## MgCd2Te3 [Cc], (010)-oriented surface
r2SCAN results
surface formation energy: 0.30 J/m2